Ba2In4GaGe3 (P-4m2, no. 115); r²SCAN; reflectance (450 nm) 58 %; reflectance (550 nm) 59 %; reflectance (633 nm) 56 %; reflectance (650 nm) 56 %
BaLa3Mg4 (Pmmm, no. 47); r²SCAN; reflectance (450 nm) 51 %; reflectance (550 nm) 56 %; reflectance (633 nm) 58 %; reflectance (650 nm) 58 %
La2SnGe (P21/m, no. 11); r²SCAN; reflectance (450 nm) 44 %; reflectance (550 nm) 45 %; reflectance (633 nm) 46 %; reflectance (650 nm) 46 %
YWC2 (Pnma, no. 62); r²SCAN; reflectance (450 nm) 44 %; reflectance (550 nm) 47 %; reflectance (633 nm) 48 %; reflectance (650 nm) 48 %
HfNbB4 (P6/mmm, no. 191); r²SCAN; reflectance (450 nm) 44 %; reflectance (550 nm) 53 %; reflectance (633 nm) 62 %; reflectance (650 nm) 61 %
Ca3Zn2Al9 (Immm, no. 71); r²SCAN; reflectance (450 nm) 67 %; reflectance (550 nm) 64 %; reflectance (633 nm) 62 %; reflectance (650 nm) 62 %
La4RuCu (C2/c); r²SCAN; reflectance (450 nm) 56 %; reflectance (550 nm) 57 %; reflectance (633 nm) 59 %; reflectance (650 nm) 60 %
Y2MgHf (P4/mmm); r²SCAN; reflectance (450 nm) 56 %; reflectance (550 nm) 57 %; reflectance (633 nm) 56 %; reflectance (650 nm) 55 %
MgZr2C (P63/mmc, no. 194); r²SCAN; reflectance (450 nm) 40 %; reflectance (550 nm) 36 %; reflectance (633 nm) 47 %; reflectance (650 nm) 50 %
La2Pd4ZnAs3 (P-4m2, no. 115); r²SCAN; reflectance (450 nm) 41 %; reflectance (550 nm) 40 %; reflectance (633 nm) 47 %; reflectance (650 nm) 47 %
Hf3Bi2Te2 (C2/m, no. 12); r2SCAN+rVV10; reflectance (450 nm) 42 %; reflectance (550 nm) 40 %; reflectance (633 nm) 39 %; reflectance (650 nm) 40 %
ScTi4N5 (Immm, no. 71); r²SCAN; reflectance (450 nm) 12 %; reflectance (550 nm) 52 %; reflectance (633 nm) 77 %; reflectance (650 nm) 79 %
Ni3Bi2S2 (C2/m); r²SCAN; reflectance (450 nm) 50 %; reflectance (550 nm) 50 %; reflectance (633 nm) 52 %; reflectance (650 nm) 53 %
Sc2CuSi3 (Fmmm, no. 69); r²SCAN; reflectance (450 nm) 48 %; reflectance (550 nm) 54 %; reflectance (633 nm) 56 %; reflectance (650 nm) 55 %
Sr2InBiP (P21/m); r2SCAN+rVV10; reflectance (450 nm) 37 %; reflectance (550 nm) 31 %; reflectance (633 nm) 35 %; reflectance (650 nm) 35 %
In2Ga5Al (P-1, no. 2); r²SCAN; reflectance (450 nm) 84 %; reflectance (550 nm) 82 %; reflectance (633 nm) 82 %; reflectance (650 nm) 81 %